With WC, we obtain for YPd5Te (P4/mmm, no. 123) a near-Fermi-level density of states (DOS, window half-width ≈ 0.2 eV) of 0.411 states/eV per atom.
With r2SCAN+SOC, we obtain for InGa3P3Sb (R3m, no. 160) (+1% biaxial strain in (0001), no Poisson relaxation) an energy difference ΔE with respect to the unstrained lattice of 2.477 meV per atom and a direction-averaged in-plane stress σip (positive for tension) of 1.635 GPa.
Calculations on Nb2Ru5Ir (Amm2) with r2SCAN meta-GGA yield a near-Fermi-level density of states (DOS, window half-width ≈ 0.2 eV) of 1.234 states/eV per atom.
With PBEsol on HSE06 bands with spin–orbit coupling, we obtain for GeSi2 (P-3m1) (at 1 GPa) (remark: doubtful) an isotropically averaged electron mobility μe at 300 K of 1336 cm2/V·s, a μn (⊥ c, T = 300 K) of 1358 cm2/V·s, a c-axis component of the electron mobility tensor at 300 K of 1293 cm2/V·s, a directionally averaged hole mobility at 300 K of 1301 cm2/V·s, a basal-plane hole mobility at 300 K of 1448 cm2/V·s and a hole mobility parallel to c at T = 300 K of 1007 cm2/V·s.